Calculations on the etch reaction SnF4(s) + 2 NH3(g) → SnF4(NH3)2(g) of bulk SnF4 (I4/mmm) with rev-vdW-DF2//r2SCAN+rVV10 (remark: only r2SCAN+rVV10 has a lab check's verdict) yield an overall reaction energy per removed atom of -0.77 eV.

Calculations on the band of the antisymmetric C-H stretch of CH3 bonded to S (2 modes per cell) at the reacting site after the step OH* + MeSO3H → O3SMe* + H2O on hydroxylated m-HfO2(-111) surface (OH coverage: 2.3 nm⁻² terminal, 2.3 nm⁻² bridging) (computational cell 1.3 nm² in area) with rev-vdW-DF2 (remark: such values missed their lab check in r2SCAN+rVV10; the product may have lower forms) yield an intensity-weighted band centre (harmonic) of 3074 cm-1.